crystal	symmetry	case	theory	remark	highest phonon wavenumber at q = 0 (without LO–TO splitting) [1/cm]
Ba4GeP	P4/mmm	-	r²SCAN	without LO-TO splitting	187
In6WO12	R-3	-3.6% uniaxial strain along [0001]	r²SCAN	without LO-TO splitting	848